Simulation summary

When antimony substituting for tellurium (site 1 of 5) in ScGe2InTe5 (P3m1) (Sb doping level: 20%) is calculated with rev-vdW-DF2 (remark: doubtful: the average over energy may be far from the value at the Fermi level itself, and can even change the other way), the DOS near EF (about ±0.4 eV) is 0.393 states/eV per atom.
We ran DFT-PBEsol on the neutral tungsten vacancy (next to 8 Ge and 2 Si) in WGeSi (Cm) (supercell of 36 atoms) and found that its DOS near EF (about ±0.4 eV) is 0.193 states/eV per atom.
When WCrN2 (P3m1) is calculated with DFT-PBEsol (remark: doubtful), the DOS near EF (about ±0.4 eV) is 0.578 states/eV per atom.
When Li4In2GaAs (C2/m) is calculated with PBE+D3(BJ), the DOS near EF (about ±0.4 eV) is 0.289 states/eV per atom.
When HfZr2TiSi4 (Pm) is calculated with r²SCAN+D3(BJ)-ATM, the DOS near EF (about ±0.4 eV) is 0.304 states/eV per atom.
We ran DFT (LDA) on HfZrNb2O8 (Pm) and found that its DOS near EF (about ±0.4 eV) is 0.422 states/eV per atom.
When CrNbSe4 (Pmn21) is calculated with WC, the DOS near EF (about ±0.4 eV) is 0.441 states/eV per atom, the spin polarization near the Fermi level is 8.86 % and the maximum atom-resolved spin moment is 2.352 μ_B.
We ran DFT (r2SCAN) on TaWAs4 (Cm) and found that its DOS near EF (about ±0.4 eV) is 0.398 states/eV per atom.
When nickel substituting for palladium in Co3Pd (Pmm2) (1/8 substitution) is calculated with DFT (r2SCAN), the DOS near EF (about ±0.4 eV) is 0.715 states/eV per atom, the spin polarization near the Fermi level is -66.27 %, the net spin magnetization integrated over the cell is 46.83 μ_B and the maximum atom-resolved spin moment is 2.006 μ_B.
When niobium substituting for molybdenum (site 2 of 2) in TiMo3S8 (P-6m2) (Nb doping level: 16.7%) is calculated with rev-vdW-DF2, the DOS near EF (about ±0.4 eV) is 0.239 states/eV per atom.
When niobium disilicide (P3212) is calculated with DFT-PBEsol, the DOS near EF (about ±0.4 eV) is 0.325 states/eV per atom.
We ran DFT (r2SCAN) on MnIr3Si4 (R3) and found that its DOS near EF (about ±0.4 eV) is 0.335 states/eV per atom, its spin polarization near the Fermi level is -61.92 % and its maximum atom-resolved spin moment is 2.171 μ_B.
When a neutral Ni vacancy in ZrRuNiSi2 (I-4m2) (25-atom cell) is calculated with DFT (r2SCAN), the DOS near EF (about ±0.4 eV) is 0.505 states/eV per atom.
We ran DFT-PBEsol on a neutral W vacancy (next to 2 Ge and 8 Si) in W3Ge2Si4 (Fmm2) (27-atom cell) and found that its DOS near EF (about ±0.4 eV) is 0.194 states/eV per atom.
When antimony substituting for selenium (next to 3 W) in TaWS2Se2 (P3m1) (1/8 substitution) is calculated with DFT (r2SCAN), the DOS near EF (about ±0.4 eV) is 0.542 states/eV per atom.
When Zr substituting for Hf in D023 HfAl3 (I4/mmm) (12.5% Zr) is calculated with DFT-PBE, the DOS near EF (about ±0.4 eV) is 0.276 states/eV per atom.